At the SevenNet-l3i5 (machine-learned potential) level, trigonal BaMoSbO6 (space group P312, No. 149) (remark: without LO-TO splitting) shows an ω_max(Γ) of 659 cm^-1.
According to r²SCAN, orthorhombic YLiSSe (space group Cmm2, No. 35) has a hole effective mass mh* harmonically averaged over directions of 0.492 m0.
According to MACE-MPA-0 (machine-learned potential), orthorhombic LaPdIn2Si (space group Imm2, No. 44) has a cell volume per atom of 22.5 Å3/atom.
According to r²SCAN, cubic perovskite CsHgF3 (remark: doubtful) has a hole effective mass mh* harmonically averaged over directions of 0.872 m0.
According to LDA, tetragonal YAgCuSi2 (space group I-4m2, No. 119) has a formation energy from the elements of -0.56 eV per atom.
At the HSE06 level, tetragonal Ti2PdAu3 (space group P4mm, No. 99) shows a cell volume per atom of 16.3 Å3/atom.
At the r²SCAN level, orthorhombic ordered LaBr2I0.5Cl0.5 (space group Amm2, No. 38) (P = 2 GPa) shows a unit-cell edge length a of 9.230 Å, a lattice constant b of 4.273 Å, a length of lattice vector c of 12.25 Å, a density ρ of 5.221 g/cc, an average nearest-neighbour interatomic distance of 3.016 Å and a shortest center-to-vertex distance in the Cl coordination polyhedron of 2.841 Å.
According to HSE06, tetragonal dinickel boride (space group I4/mcm, No. 140) (+2% biaxial strain parallel to (001)) (remark: without LO-TO splitting) has an ω_max(Γ) of 424 cm^-1.
At the HISS level, CsCl-type RhIn (space group Pm-3m, No. 221) (+1.6% biaxial strain parallel to (110)) shows a calculated E_gap of 0.00 eV.
According to SevenNet-0 (machine-learned potential), monoclinic Y2VFeO2Se4 (space group C2/m, No. 12) has a cell volume per atom of 17.4 Å3/atom.
According to HSE06, rhombohedral GeBi2SeTe3 (space group R3m, No. 160) ((11-20) plane strained biaxially by +3.6%, remaining dimensions unchanged) has a calculated E_gap of 0.21 eV.
According to PET-OMat-S (machine-learned potential), monoclinic ordered Ba0.5Sr0.5Bi5 (space group C2/m, No. 12) (shear strain of +6.75% between the [010] and [100] directions) (remark: doubtful: it relaxed to a cell whose proportions differ from the given one's by over 8%) has a frequency of the lowest Γ-point optical mode (negative values denote imaginary frequencies) of 17.06 cm^-1.